We ran r²SCAN on Ca2AuP (P2_1/m, #11) and found that its field gradient Vzz (P) is -1.39 ×10²¹ V/m² and its field gradient's asymmetry (P) is 0.19.

We ran r²SCAN on Cu7Ag (Cmmm, #65) and found that its field gradient Vzz (Ag) is 0.95 ×10²¹ V/m² and its field gradient's asymmetry (Ag) is 0.69.

When V5Zn (Cmmm, #65) is calculated with r²SCAN, the field gradient Vzz (Zn) is 2.74 ×10²¹ V/m², the field gradient's asymmetry (Zn) is 0.82, the quadrupole coupling size (Zn) is 8.08 MHz and the highest NQR line (Zn) is 2.20 MHz.

We ran r²SCAN on Gd6WO12 (R-3, #148) and found that its field gradient Vzz (Gd) is -25.4 ×10²¹ V/m², its field gradient's asymmetry (Gd) is 0.40, its quadrupole coupling size (Gd) is 781 MHz, its highest NQR line (Gd) is 401 MHz, its field gradient Vzz (W) is 15.8 ×10²¹ V/m² and its field gradient's asymmetry (W) is 0.00.